Computed values

| compound | symmetry | theory | remark | result |
|---|---|---|---|---|
| AgIn2SbTe2 | I-4m2 | PET-OMat-S (machine-learned potential) | - | shear modulus (Hill average) 14.08 GPa; Young's modulus (Hill average) 37.43 GPa; Poisson's ratio (Hill average) 0.329; longitudinal speed of sound in a polycrystal 3.153 km/s; transverse speed of sound in a polycrystal 1.592 km/s; elastic Debye temperature 161.6 K |
| monoclinic Sr2ScAgTe4 (strontium scandium silver telluride) | P2/m | HSE06 | - | shear modulus (Hill average) 20.24 GPa; Young's modulus (Hill average) 52.52 GPa; Poisson's ratio (Hill average) 0.297; longitudinal speed of sound in a polycrystal 3.575 km/s; transverse speed of sound in a polycrystal 1.920 km/s; elastic Debye temperature 201.7 K |
| triclinic Sc2SbAsO8 | P-1 | SevenNet-l3i5 (machine-learned potential) | - | shear modulus (Hill average) 96.62 GPa; Young's modulus (Hill average) 243.7 GPa; highest zone-centre vibration of the computed cell 739.5 cm⁻¹; energy of mixing from ScSbO4 and ScAsO4 in the P21/c structure 9.121 meV/atom; Poisson's ratio (Hill average) 0.261; longitudinal speed of sound in a polycrystal 7.738 km/s |
| tetragonal ZrGe5N8 | I-4 | PET-MAD-S 1.6 (machine-learned potential) | doubtful: the cell is unstable against strain in DFT | shear modulus (Hill average) 48.75 GPa; Young's modulus (Hill average) 134.1 GPa; Poisson's ratio (Hill average) 0.376 |
| monoclinic ordered Y2Si1.5Ge1.5 | Cm | PET-OMAD-S (machine-learned potential) | - | shear modulus (Hill average) 55.37 GPa; Young's modulus (Hill average) 135.3 GPa; highest zone-centre vibration of the computed cell 384.2 cm⁻¹; energy of mixing from Y2Ge3 and Y2Si3 in the Immm structure 1.475 meV/atom; Poisson's ratio (Hill average) 0.222; longitudinal speed of sound in a polycrystal 5.375 km/s |
| triclinic ordered In0.5Al0.25Ga0.25Se | P1 | PET-OMat-S (machine-learned potential) | - | shear modulus (Hill average) 7.61 GPa; Young's modulus (Hill average) 18.47 GPa; highest zone-centre vibration of the computed cell 366.6 cm⁻¹; energy of mixing from InAlSe2 and InGaSe2 in the P-1 structure 0.918 meV/atom; Poisson's ratio (Hill average) 0.214; longitudinal speed of sound in a polycrystal 2.146 km/s |
| Ni2Cu4Al | R3m | EAM (force field) | - | shear modulus (Hill average) 38.70 GPa; Young's modulus (Hill average) 102.6 GPa; elastic constant C11 170.8 GPa; elastic constant C12 71.89 GPa; elastic constant C13 51.62 GPa; elastic constant C33 191.0 GPa |
| trigonal YGaGe (yttrium gallium germanide) | P3m1 | SevenNet-l3i5 (machine-learned potential) | - | shear modulus (Hill average) 24.99 GPa; Young's modulus (Hill average) 67.29 GPa; elastic constant C11 122.8 GPa; elastic constant C12 67.32 GPa; elastic constant C13 49.84 GPa; elastic constant C33 91.43 GPa |
| BaAu2SiSe4 | I222 | PET-OMAD-S (machine-learned potential) | - | shear modulus (Hill average) 7.35 GPa; Young's modulus (Hill average) 20.53 GPa; Poisson's ratio (Hill average) 0.396; longitudinal speed of sound in a polycrystal 2.485 km/s; transverse speed of sound in a polycrystal 1.033 km/s; elastic Debye temperature 116.9 K |
| CsKO8Br2 | R-3m | r²SCAN | - | shear modulus (Hill average) 6.27 GPa; Young's modulus (Hill average) 16.69 GPa; elastic constant C11 24.95 GPa; elastic constant C12 10.99 GPa; elastic constant C13 13.55 GPa; elastic constant C33 21.99 GPa |
| Ba3Sr3ZrO8 | C2/m | rigid-ion Morse (force field) | - | shear modulus (Hill average) 34.27 GPa; Young's modulus (Hill average) 86.89 GPa; highest zone-centre vibration of the computed cell 663.0 cm⁻¹; energy of mixing from Sr6ZrO8 and Ba6ZrO8 in the Fm-3m structure 20.70 meV/atom; Poisson's ratio (Hill average) 0.268; longitudinal speed of sound in a polycrystal 4.607 km/s |
| tetragonal Li2BaGeO4 | I-42m | SevenNet-0 (machine-learned potential) | - | shear modulus (Hill average) 33.06 GPa; Young's modulus (Hill average) 86.03 GPa; elastic constant C11 121.4 GPa; elastic constant C12 59.92 GPa; elastic constant C13 47.62 GPa; elastic constant C33 101.0 GPa |
| Li4Si2SeS5 | Cm | r²SCAN | - | shear modulus (Hill average) 18.33 GPa; Young's modulus (Hill average) 47.36 GPa; highest zone-centre vibration of the computed cell 588.8 cm⁻¹; energy of mixing from Li2SiS3 and Li2SiSe3 in the Cmc21 structure 0.823 meV/atom; Poisson's ratio (Hill average) 0.292; longitudinal speed of sound in a polycrystal 5.316 km/s |
| orthorhombic Mg-Sc-Cu compound MgSc6Cu5 | Cmmm | MACE-MPA-0 (machine-learned potential) | - | shear modulus (Hill average) 35.29 GPa; Young's modulus (Hill average) 90.78 GPa; Poisson's ratio (Hill average) 0.286; longitudinal speed of sound in a polycrystal 5.014 km/s; transverse speed of sound in a polycrystal 2.745 km/s; elastic Debye temperature 347.2 K |
| rhombohedral Pt-Pd-Ni compound Pt2PdNi5 | R3m | EAM (force field) | - | shear modulus (Hill average) 57.51 GPa; Young's modulus (Hill average) 155.5 GPa; elastic constant C11 270.5 GPa; elastic constant C12 141.5 GPa; elastic constant C13 119.3 GPa; elastic constant C33 277.0 GPa |
| tetragonal Ti-Ni-Zn compound Ti4NiZn | P4/mmm | PET-OMat-S (machine-learned potential) | - | shear modulus (Hill average) 48.82 GPa; Young's modulus (Hill average) 128.6 GPa; elastic constant C11 181.8 GPa; elastic constant C12 72.09 GPa; elastic constant C13 104.5 GPa; elastic constant C33 130.7 GPa |